Simulation summary

RPBE ΔSCF on r²SCAN+rVV10 geometries gives a surface Ti atom (bonded to H and 8 Si, and to C and Co of the adsorbate; level with the adsorbate-free surface's top heavy atom) beside intact adsorbed CoCp2 on TiSi₂(001) (Strukturbericht C54, clean surface) (coverage 0.64 per nm²) (remark: its lab check passed, but had no case like this; the thin slab distorts; the surface is metastable, as it has a lower form; partly dissociated, with a bond stretched by over 18%) a titanium 2p3/2 core-electron binding energy shift (ΔCEBE) from the same level in the substrate of 0.52 eV.
HSE06 ΔSCF on r²SCAN+rVV10 geometries gives a surface Ti atom (bonded to 5 O, and to Cl of the adsorbate; 0.4 Å below the adsorbate-free surface's top heavy atom) beside reacted SiMe3Cl (split into C3H9Si (on O) and Cl (on Ti)) on bare, unpassivated (101) surface of the anatase polymorph of TiO₂ (coverage 0.86 per nm²) (remark: its lab check passed, but had no case like this; other products may be lower; less sure for a transition metal in a compound) a titanium 2p3/2 core-electron binding energy shift (ΔCEBE) from the same level in the substrate of -0.16 eV.